| Formula | Case | Functional | Remark | CQ(⁷³Ge) [MHz] |
|---|---|---|---|---|
| rutile germanium dioxide | Cd-for-Ge substitution (Cd(Ge)), charge -1, spin 1/2, about D2h symmetry, nucleus: Ge with 6 O at 1.87 to 1.91 Å, 5.76 Å from the atom with the most spin, mean of 2 alike | DD-PBE0 on HSE06 geometries | the sign means little, as η is near 1 | -19.6 |